DFT results

With r²SCAN on HSE06 geometries, we obtain for As on Hf's site in monoclinic HfO2 (P21/c) (charge 0, spin 1/2, about C1 symmetry, nucleus: O with 1 As at 1.79 Å and 2 Hf at 2.13 to 2.18 Å, 1.79 Å from the atom with the most spin) (remark: this charge is never the stable one) a CQ(¹⁷O) of -6.11 MHz and a Voronoi spin population of the atom of 0.084 electrons.
Calculations on N on O's site next to interstitial F in alpha-quartz SiO2 (P3221) (charge +1, spin 1/2, about C1 symmetry, nucleus: O with 2 Si at 1.59 to 1.63 Å, 2.64 Å from the atom with the most spin) with r²SCAN on HSE06 geometries yield a CQ(¹⁷O) of -5.01 MHz and a Voronoi spin population of the atom of 0.015 electrons.
Calculations on an interstitial N atom in corundum (aluminum(III) oxide) (charge 0, spin 1/2, about C1 symmetry, nucleus: O with 4 Al at 1.83 to 2.08 Å, 2.35 Å from the atom with the most spin) with HSE06 hybrid DFT (remark: the sign means little, as η is near 1) yield a CQ(¹⁷O) of -2.19 MHz and a quadrupolar asymmetry parameter ηQ of 0.95.